Task: estimate the r2SCAN meta-GGA result for Heusler Co2FeGe.
Answer: germanium 4p occupation number per atom 3.4 and barycentre of the filled part of the Ge 4p band referenced to the Fermi energy -5.06 eV

Q: What does r2SCAN meta-GGA give for CaAg (space group Cmcm, #63)?
A: The plasma energy ħω_p is 5.03 eV, the rms Fermi velocity ⟨v_F²⟩^(1/2) is 6.33 ×10⁵ m/s, the product of electrical resistivity ρ and carrier mean free path λ is 13.8 ×10⁻¹⁶ Ω m², the minimum plasma energy ħω_p is 4.39 eV, the largest intraband plasma frequency is 5.99 eV and the resistivity scaling figure of merit ρλ for the best axis is 10.3 ×10⁻¹⁶ Ω m².

Q: What does r2SCAN meta-GGA give for ZrTeO5 (space group C2/c)?
A: The effective electron mass along a* is 0.32 mₑ, the electron effective mass along [010] is 0.60 mₑ and the effective electron mass in the c direction is 1.1 mₑ.

Q: What does r2SCAN meta-GGA give for Ti5Ir6Ga (space group Immm, #71)?
A: The volumetric mass density is 13.8 g/cm3.

Q: What does r2SCAN meta-GGA give for ZnSiF6 (space group R-3, #148)?
A: The average partial charge on zinc by Bader partitioning is 1.59 e, the average partial charge on silicon by Bader partitioning is 3.42 e and the average partial charge on fluorine by Bader partitioning is -0.84 e.

Q: What does HSE06 hybrid DFT give for RbMnSn2Cl8 (space group P-1, #2)?
A: The calculated band gap is 1.43 eV.

Task: estimate the r2SCAN meta-GGA result for Mg2Au2Bi (space group P4/mbm, #127).
Answer: average Bader volume of Mg 6.3 Å³, average Bader volume of Au 30.2 Å³ and average Bader volume of Bi 29.9 Å³

Q: What does r2SCAN meta-GGA give for Y3MgRhPt2Zn2 (space group Amm2, #38)?
A: The worst-axis ρ_0λ is 28.5 ×10⁻¹⁶ Ω m².